First-principles data

We ran HSE06 hybrid DFT on tetragonal CuHfSi$_2$ (P4/nmm, tetragonal) (-1.2% (001) biaxial strain) and found that its density of states N(E) averaged over approximately E$_F$ ± 0.2 eV is 0.308 states/eV per atom, its elastic strain energy is 3.773 meV/atom and its avg. in-plane stress (+ = tension) is -3.166 GPa.
When rhombohedral Cl$_6$LaRb$_3$ (R$\bar{3}$, rhombohedral) is calculated with HISS (remark: without LO-TO splitting), the highest Γ-point phonon frequency is 251 1/cm.
We ran r2SCAN meta-GGA on rhombohedral AgCu$_3$MgSn (R3m, rhombohedral) and found that its density of states N(E) averaged over approximately E$_F$ ± 0.2 eV is 0.150 states/eV per atom.
When tetragonal ordered Zr$_{0.25}$Hf$_{0.75}$N (I4/mmm, tetragonal) is calculated with PET-MAD-S 1.6 (machine-learned potential), the lowest optical-branch frequency at the BZ center (negative for an imaginary mode) is 117.2 1/cm.
We ran r2SCAN meta-GGA on orthorhombic Cr$_2$Ir (Cmcm, orthorhombic) and found that its density of states N(E) averaged over approximately E$_F$ ± 0.2 eV is 1.030 states/eV per atom.
We ran GGA-PBEsol on monoclinic ordered PbSnSe$_{0.5}$STe$_{0.5}$ (Cm, monoclinic) and found that its Voigt–Reuss–Hill shear modulus is 27.39 GPa, its polycrystalline Young's modulus (Hill) is 69.28 GPa, its highest phonon frequency at q = 0 for the cell used in the calculation is 187.8 1/cm, its mixing enthalpy with respect to Cm Pb$_2$Sn$_2$S$_3$Te and Cm Pb$_2$Sn$_2$Se$_3$Te is -1.434 meV/atom, its polycrystalline Poisson's ratio ν (Hill average) is 0.265 and its longitudinal acoustic velocity (polycrystalline average) is 3.484 km s⁻¹.
We ran r2SCAN meta-GGA on alpha-AgGaO2 (R-3m) (+1.5% shear strain between [11-20] and [0001]) and found that its lowest optical-branch frequency at the BZ center (negative for an imaginary mode) is 80.17 1/cm.
When monoclinic As$_3$CdFeSbSn$_2$ (Cm, monoclinic) is calculated with PET-OMat-S (machine-learned potential) (remark: not the ground state; without LO-TO splitting), the highest Γ-point phonon frequency is 253 1/cm.
When monoclinic ordered TlGaSTe$_{0.5}$Se$_{0.5}$ (Pm, monoclinic) is calculated with PBEsol0, the mean atomic volume is 25.1 Å³ per atom.
When orthorhombic Co$_4$TaW (Cmmm, orthorhombic) is calculated with EAM (force field) (remark: doubtful: it relaxed to a cell whose proportions differ from the given one's by over 8%; without LO-TO splitting), the highest Γ-point phonon frequency is 277 1/cm.
When trigonal NV$_6$ (P$\bar{3}$1m, trigonal) is calculated with optB88-vdW, the density of states N(E) averaged over approximately E$_F$ ± 0.2 eV is 1.388 states/eV per atom.
When rhombohedral AuBi$_2$Ga (R3m, rhombohedral) (at 6 gigapascals) is calculated with r2SCAN meta-GGA, the volumetric strain is -11.07 %.
When InSe (C2/m) (-4.5% uniaxial strain along [001]) is calculated with r²SCAN+D3(BJ) (remark: doubtful: it relaxed to a cell whose proportions differ from the given one's by over 8%), the elastic strain energy is 1.863 meV/atom and the uniaxial stress (+ tensile, − compressive) is -0.501 GPa.
When orthorhombic Nb$_2$Si$_6$W (C222, orthorhombic) is calculated with r2SCAN meta-GGA, the density of states N(E) averaged over approximately E$_F$ ± 0.2 eV is 0.278 states/eV per atom.
When Ti2MoC2Si (P-6m2) is calculated with GGA-PBEsol (remark: without LO-TO splitting), the highest Γ-point phonon frequency is 675 1/cm.
When LiScPtSn (F-43m) is calculated with r2SCAN meta-GGA, the lattice constant a is 6.486 Å, the density ρ is 8.901 g/cm3, the avg. NN distance r$_{NN}$ is 2.809 Å, the shortest Sc–neighbor distance in the first coordination shell is 2.809 Å and the longest Sc–X distance (X = first-shell neighbor) is 2.809 Å.
We ran GGA-PBEsol on monoclinic ordered Sr$_2$Se$_{0.5}$S$_{2.5}$ (Cm, monoclinic) and found that its transverse wave speed c$_T$ in a polycrystalline solid is 2.193 km s⁻¹ and its Debye temperature from elastic wave velocities is 249.7 K.
We ran GGA-PBEsol on monoclinic N$_6$Si$_3$Y$_2$ (C2/m, monoclinic) and found that its E$_{form}$ is -1.18 eV atom⁻¹.
We ran r2SCAN meta-GGA on orthorhombic ordered In$_{0.5}$Ga$_{0.25}$Al$_{0.25}$P (Amm2, orthorhombic) and found that its E$_{form}$ is -0.48 eV atom⁻¹.
When tetragonal CuMg$_2$Ti (I4/mmm, tetragonal) is calculated with PET-OMat-S (machine-learned potential), the mean atomic volume is 17.7 Å³ per atom.
When tetragonal Ag$_2$Al$_6$Fe$_3$Mn (I4mm, tetragonal) is calculated with r2SCAN meta-GGA (remark: doubtful), the E$_{form}$ is -0.18 eV atom⁻¹.
When Si3P4 (Fd-3m) is calculated with MS1 (remark: doubtful), the density of states N(E) averaged over approximately E$_F$ ± 0.4 eV is 0.293 states/eV per atom.
We ran DFT-LDA on cubic CoFeGaV (F$\bar{4}$3m, cubic) (-0.8% (001) biaxial strain) and found that its density of states N(E) averaged over approximately E$_F$ ± 0.2 eV is 1.034 states/eV per atom, its ⟨v$_F$⟩ is 1.389 10⁵ m/s, its spin polarisation near the Fermi level is 51.86 % and its maximum site-projected spin moment is 0.460 Bohr magnetons.
When trigonal C$_5$Nb$_2$Si$_2$Ti (P3m1, trigonal) is calculated with HSE06 hybrid DFT, the computed band gap E$_g$ is 0.00 eV.